First-principles data

Calculations on γ-As$_{2}$Rh$_{2}$Sr with Meep, on r²SCAN yield a wire grid's extinction ratio at 365 nm of 21.1 dB and a wire grid's transmittance at 365 nm of 65 %.

With r²SCAN+rVV10, we obtain for GaLaMg (P$\bar{6}$2m) a bulk modulus of 54 GPa.

With r²SCAN+rVV10, we obtain for the (0001) surface of CaSn2P2 (P63/mmc) an ionization potential of 4.61 eV.

With r²SCAN, we obtain for NaO$_{2}$Ru (C2/m) a formation energy of -1.31 eV per atom.

With r²SCAN, we obtain for As$_{2}$LaPt$_{8}$ (C2/m) a volume of 17.3 Å³ per atom.

Calculations on As$_{2}$STe$_{2}$ (P2$_{1}$/c) with r²SCAN+rVV10 yield a bulk modulus of 21 GPa.

Calculations on Co$_{8}$Hf$_{2}$NbSc (R3m) with PBEsol yield a bulk modulus of 218 GPa.

With Boltzmann equation in the hybrid HSE06, with Cr's mass set to 300, we obtain for chromium(III) vanadate-III (temperature: 300, grain: 50, mass of: Cr, mass: 300.0) a mean width of the phonons, as a share of their frequency, at 300 K by the Boltzmann equation in HSE06, with one element's mass changed of 1.05 %, a share of the lattice thermal conductivity that is tunnelling between modes at 300 K by the Boltzmann equation in HSE06, with one element's mass changed of 0.58 %, a share of the heat-carrying phonons' scattering that is by four-phonon collisions at 300 K by the Boltzmann equation in HSE06, with one element's mass changed of 3.0 % and a free path beyond which half of the heat is carried at 300 K by the Boltzmann equation in HSE06, with one element's mass changed of 274.7 nm.

Calculations on BaLa$_{2}$O$_{2}$ (I4/mmm) (wavelength: 555, thickness: 200) with PBEsol yield a least plasma energy over polarisations of 2.11 eV, a ratio of the second-greatest to the greatest of the three principal plasma energies of 0.97, a reflectance at 555 nm of 33 %, a plasmonic quality −ε1/ε2 at 555 nm of 0.25, a lightness L* of 64.7 and a redness a* of 8.

Calculations on InSe$_{2}$ (P2$_{1}$/c) with r²SCAN's bands fitted to HSE06's (with spin-orbit coupling) yield a band gap of the bands used, in HSE06 with spin-orbit coupling of 1.09 eV.

With r²SCAN, we obtain for the (20$\bar{2}$1) face of Hg$_{3}$Li (P6$_{3}$/mmc) a work function of 3.97 eV.

With phonons alone in r²SCAN, at 300 K, we obtain for BaCdRh (C2/m) a mean free path of electrons at 300 K in r2SCAN of 9.4 nm.